BaPt2S3 (P41212), Y-for-Ba substitution, substituted fraction x = 1/4 / DFT (PBE) / substitutional energy 1.59 eV
GeSi2N4 (R3m), C-for-N substitution (site 4 of 4), substituted fraction x = 1/16 / MACE-MPA-0 (machine-learned potential) / substitutional energy 2.71 eV
BaSrZrGeO6 (F-43m), K-for-Ba substitution, substituted fraction x = 1/4 / DFT (PBEsol) / substitutional energy 4.30 eV
HfTiN2 (P4/mmm), C-for-N substitution (next to 2 Hf and 4 Ti), substituted fraction x = 1/16 / DFT (PBEsol) / substitutional energy 1.60 eV
SiGe2N4 (I-42d), Ga-for-Ge substitution, substituted fraction x = 1/8 / DFT (LDA) (remark: doubtful: it includes the strain energy of another functional's geometry) / substitutional energy 0.79 eV
MoPb2 (P3212), P-for-Pb substitution, substituted fraction x = 1/18 / PET-OMat-S (machine-learned potential) / substitutional energy -1.45 eV
MnB2 (P6/mmm), Ag-for-Mn substitution, substituted fraction x = 1/8 / PET-OMat-S (machine-learned potential) / substitutional energy 4.77 eV
RbMgBO3 (P63/mmc), Ge-for-B substitution, substituted fraction x = 1/6 / TPSS (remark: doubtful: it includes the strain energy of another functional's geometry) / substitutional energy 3.64 eV
ZnGa2S4, In substituting for Zn in a sheet, 1 in 4 / MACE-MPA-0 (machine-learned potential) / substitutional energy -0.19 eV
hexagonal BaTiO3, Ni-for-Ti substitution (site 2 of 2), substituted fraction x = 1/6 / DFT (PBE) / substitutional energy 8.09 eV
Hf4C3N (Pm-3m), Sn-for-Hf substitution (next to 4 C and 2 N), substituted fraction x = 1/16 / PET-OMat-S (machine-learned potential) / substitutional energy 5.96 eV
zinc-blende SnGe, B-for-Sn substitution, substituted fraction x = 1/16 / DFT (PBEsol) / substitutional energy 1.17 eV
KAlSiO4 (P31c), Ge-for-Si substitution, substituted fraction x = 1/6 / DFT (r2SCAN) / substitutional energy 3.97 eV
CrCo2Al (Fm-3m), Fe substituting for Cr, 1 in 8 / MACE-MPA-0 (machine-learned potential) / substitutional energy -0.34 eV
MoVSeTe3 (P3m1), P-for-Te substitution (site 1 of 3), substituted fraction x = 1/12 / rev-vdW-DF2 / substitutional energy 0.39 eV
Ti2PtNiSi2 (Pmn21), Pd substituting for Pt, 1 in 4 / DFT (r2SCAN) / substitutional energy 0.68 eV
ZrSnO4 (P-3m1), P-for-O substitution (next to 3 Sn), substituted fraction x = 1/16 / SevenNet-l3i5+D3(BJ) (machine-learned potential) / substitutional energy 3.78 eV
Au2P3 (C2/m), Cd-for-Au substitution (2-fold site), substituted fraction x = 1/12 / WC (remark: doubtful: it includes the strain energy of another functional's geometry) / substitutional energy 0.52 eV
Mg2BeZn2S5 (R3m), Cl substituting for S (next to 1 Be and 3 Zn), 1 in 20 / PET-OMat-S (machine-learned potential) / substitutional energy 0.72 eV
Mg3Sc (Pm-3m), Pb-for-Mg substitution, substituted fraction x = 1/24 / r²SCAN+SOC (remark: doubtful: it includes the strain energy of another functional's geometry) / substitutional energy -1.09 eV
Zr2NbC2N (P-3m1), W substituting for Nb, 1 in 4 / DFT (PBEsol) / substitutional energy 1.27 eV
Ba3P (P-31m), La-for-Ba substitution, substituted fraction x = 1/18 / BLYP (remark: doubtful: it includes the strain energy of another functional's geometry) / substitutional energy 0.09 eV
PdZnAl4 (R-3m), In substituting for Zn, 1 in 4 / PET-OMAD-S (machine-learned potential) / substitutional energy 0.66 eV
Ta2NbWC4 (P3m1), Bi-for-Ta substitution (site 2 of 2), substituted fraction x = 1/8 / SCAN (remark: doubtful: it includes the strain energy of another functional's geometry) / substitutional energy 8.29 eV
KNaTaNbO6 (Pmmm), Ti-for-Nb substitution, substituted fraction x = 1/4 / PET-OMat-S+D3(BJ) (machine-learned potential) / substitutional energy 0.30 eV
K3Au3Sb2 (R-3m), Ge substituting for Sb, 1 in 8 / DFT (PBE) (remark: doubtful) / substitutional energy 1.03 eV
Ge (P-3m1), substitutional Al, substituted fraction x = 1/36 / DFT (PBEsol) / substitutional energy 0.24 eV
MgZnO2 (P4/mmm), Sb substituting for Mg, 1 in 8 / DFT (LDA) (remark: doubtful: it includes the strain energy of another functional's geometry) / substitutional energy 7.22 eV
HfSTe, Bi-for-Te substitution in a sheet, substituted fraction x = 1/12 / DFT (PBE) (remark: doubtful: it includes the strain energy of another functional's geometry) / substitutional energy 1.53 eV
SrAl4 (I4/mmm), Y-for-Sr substitution, substituted fraction x = 1/5 / DFT (PBEsol) (remark: doubtful: it includes the strain energy of another functional's geometry) / substitutional energy 0.33 eV
ScInZr2N4 (R3m), Al-for-In substitution, substituted fraction x = 1/4 / DFT (r2SCAN) / substitutional energy -2.17 eV
Th2Sn3Bi3 (R-3m), Al-for-Sn substitution, substituted fraction x = 1/12 / DFT (r2SCAN) / substitutional energy 0.33 eV